According to hybrid DFT (HSE06), LaNi2In in Pmma has a DOS within ~0.4 eV of E_F of 0.416 states/eV per atom.
According to mTASK, UCuBi2 in P4/nmm (remark: not the ground state) has a DOS within ~0.2 eV of E_F of 0.992 states/eV per atom, a spin polarisation of the electronic states near the Fermi level of 77.11 % and a maximum local spin moment of 2.662 μ_B.